First-principles data

NiRuCuAl (F-43m), Fe substituting for Ni, 1 in 8
functional: DFT (PBE)
a-axis length: 5.885 Å
mean dopant–neighbour distance over the 8 closest atoms: 2.551 Å
change in average atomic volume: 0.169 %

SeSn₃Te₂ (P3̄m1, #164), Se-site N, 1/4 substitution
functional: DFT (LDA)
remark: doubtful
ΔE_sub: 1.97 eV

C₃TaV₂ (Immm, #71)
functional: DFT (PBE)
calculated band gap: 0.00 eV

ordered Hf₀.₅Zr₀.₂₅Ti₀.₂₅Se₂ (P3̄m1, #164)
functional: DFT (LDA)
formation energy per atom: -1.28 eV/atom

metallic silver, (001) slab, d_slab = 6.1 Å
functional: PET-MAD-S 1.6 (machine-learned potential)
surface formation energy: 1.04 J m-2
expt.: Ag (Fm-3m): mean surface energy = 1.14 J/m² (crystal-vapor)

MoNbS₃Se (P3m1, #156), Se-site Bi, 1/4 substitution
functional: DFT (LDA)
N(E) within ~0.4 eV of EF: 0.289 states/eV per atom

MoCSi (I4mm), Al substituting for C, 1 in 9
functional: DFT (r2SCAN)
ΔE_sub: -2.40 eV

Ag4BrI3 (P3m1), Se substituting for I (site 1 of 3), 1 in 12
functional: DFT (PBEsol)
remark: doubtful: the moment doesn't fit the electron count, so bands are partly filled on this k-mesh
cell spin magnetic moment: 0.522 Bohr magnetons
highest spin moment of any atom: 0.088 Bohr magnetons

Hf9Zr (P-6m2), neutral Hf vacancy (site 5 of 5), 40-atom cell
functional: DFT (PBEsol)
N(E) within ~0.4 eV of EF: 0.946 states/eV per atom

ZrTa5C6 (C2/m)
functional: DFT (PBE)
smallest interatomic separation: 2.225 Å

Hf₃Si₂ (P4/mbm, #127)
functional: SevenNet-0 (machine-learned potential)
formation energy per atom: -0.83 eV/atom

MgZnSe2 (P3m1), (11-20) surface, 4.1 Å film
functional: DFT (LDA)
IP: 6.43 eV

CaMnSi (P4/nmm, #129)
functional: DFT (LDA)
magnetic moment per atom: 0.70 μB per atom

Ti2CN (Pmmn), Pb substituting for Ti (next to 2 C and 4 N), 6.25% Pb
functional: DFT (r2SCAN)
a-axis length: 3.059 Å
b lattice parameter: 4.321 Å
cell length c: 6.139 Å
mean dopant–neighbour distance over the 6 closest atoms: 2.260 Å
change in average atomic volume: 3.595 %

Fe₂W (P6₃/mmc, #194)
functional: DFT (PBEsol)
remark: doubtful
N(E) within ~0.4 eV of EF: 1.177 states/eV per atom
spin polarization near the Fermi level: 6.09 %
highest spin moment of any atom: 0.998 Bohr magnetons

Th₃Tl₅ (Cmcm, #63), Tl-site Au (site 2 of 3), 1/20 substitution
functional: DFT (PBEsol)
ΔE_sub: -0.71 eV